Computed values

Q: What does PBEsol give for rhombohedral RbLaSe₂ (No. 166) (remark: without LO-TO splitting)?
A: The highest zone-center phonon is 163 cm⁻¹.

Task: estimate the PBEsol result for defect chalcopyrite HgGa₂Se₄ (remark: without LO-TO splitting).
Answer: highest zone-center phonon 254 cm⁻¹